crystal, space group, method, me* [m₀]
Rb4Al3InBi4H4, P3m1, DFT-r2SCAN, 0.06